ZrCuGe$_{2}$ (P4/nmm, tetragonal) was studied in HSE, where its lowest optical phonon frequency at Γ (imaginary shown as negative) equals 97.78 cm⁻¹. Within PET-OMat-S (machine-learned potential), Cu3Au-type Pt$_{3}$Sn (-2% biaxial strain in the (001) plane) is found to have a lowest optical phonon frequency at Γ (imaginary shown as negative) of 76.88 cm⁻¹. Within GGA-PBEsol, RhAsSe (Pca2$_{1}$, orthorhombic) is found to have a lowest optical phonon frequency at Γ (imaginary shown as negative) of 122.5 cm⁻¹, an average electronic part of the relative permittivity of 20.67, a mean phonon thermal conductivity κ$_{ph}$ at a temperature of 300 K of 26.08 W/(m K), an isotopically pure lattice thermal conductivity κ$_{pure}$ at 300 K, averaged over x, y and z of 27.65 W/(m K) and a mean long-wavelength refractive index of 4.547. Ni$_{2}$CuSn (I4/mmm, tetragonal) was studied in r²SCAN, where its lowest optical phonon frequency at Γ (imaginary shown as negative) equals 147.5 cm⁻¹. Within HSE, BeHgMgTe$_{3}$ (Imm2, orthorhombic) is found to have a lowest optical phonon frequency at Γ (imaginary shown as negative) of 30.72 cm⁻¹. Within r2SCAN+D3(BJ), SO2 (P1) (at 0.5 GPa) is found to have a lowest optical phonon frequency at Γ (imaginary shown as negative) of 65.83 cm⁻¹. Within GGA-PBEsol, VCo$_{3}$S$_{4}$ (P$\bar{4}$3m, cubic) (on the lattice of VCo3Se4) is found to have a lowest optical phonon frequency at Γ (imaginary shown as negative) of 121.0 cm⁻¹. Nb$_{3}$AlC$_{2}$N$_{2}$ (P3m1, trigonal) was studied in GGA-PBEsol, where its lowest optical phonon frequency at Γ (imaginary shown as negative) equals 71.77 cm⁻¹. Within GGA-PBEsol, Ca$_{4}$SnN$_{4}$ (P$\bar{1}$, triclinic) (on the lattice of Ca4TiN4) is found to have a lowest optical phonon frequency at Γ (imaginary shown as negative) of 85.23 cm⁻¹. Ni$_{2}$In$_{3}$ (P$\bar{3}$m1, trigonal) (+1% biaxial strain in the (11-20) plane) was studied in r²SCAN, where its lowest optical phonon frequency at Γ (imaginary shown as negative) equals 108.6 cm⁻¹. Within MACE-MPA-0 (machine-learned potential), BaMgCu$_{2}$ (R$\bar{3}$m, rhombohedral) is found to have a lowest optical phonon frequency at Γ (imaginary shown as negative) of 57.45 cm⁻¹. Within HSE, AgInTe$_{2}$ (I$\bar{4}$2d, tetragonal) is found to have a lowest optical phonon frequency at Γ (imaginary shown as negative) of 32.25 cm⁻¹. Within GGA-PBEsol, Ba3Be3AsP2H3 (R3) is found to have a lowest optical phonon frequency at Γ (imaginary shown as negative) of 85.98 cm⁻¹, an average electronic part of the relative permittivity of 9.537, a mean long-wavelength refractive index of 3.088 and a double refraction (n$_{e}$ − n$_{o}$) of -0.137. Within GGA-PBEsol, Na2LiRhH6 (P-3m1) (-1.6% biaxial strain in the (0001) plane) is found to have a lowest optical phonon frequency at Γ (imaginary shown as negative) of 136.1 cm⁻¹. ordered Ga$_{0.4}$Al$_{0.6}$As$_{0.6}$Sb$_{0.4}$ (Imm2, orthorhombic) was studied in GGA-PBEsol, where its lowest optical phonon frequency at Γ (imaginary shown as negative) equals 48.85 cm⁻¹. SrB2SiS6 (P1) was studied in MACE-MPA-0 (machine-learned potential), where its lowest optical phonon frequency at Γ (imaginary shown as negative) equals 70.50 cm⁻¹.